DFT results

Crystal, System, Theory, Remark, "Reaction Gibbs free energy (T = 100 °C, p = 1 bar) [kJ mol⁻¹]", "Reaction Gibbs free energy (T = 200 °C, p = 1 bar) [kJ mol⁻¹]", "Reaction Gibbs free energy (T = 300 °C, p = 1 bar) [kJ mol⁻¹]", "Reaction Gibbs free energy (T = 400 °C, p = 1 bar) [kJ mol⁻¹]"
gas-phase reaction Al(CH3CH(CH3)O)(CH3)2 + Si(OH)2(OSiH3)2 → Al(OSi(OH)(OSiH3)2)(CH3)2 + CH3CH(CH3)OH, second reactant: a molecular model of a geminal silanol; surface modeled: silica, ωB97M-V//ωB97X-D3(BJ), "not checked against measurements; the pair has a much lower bound form, so the molecule may stay on the site instead; the new group bends back onto the metal, which a surface may not allow", -17.5, -14.8, -12.3, -9.9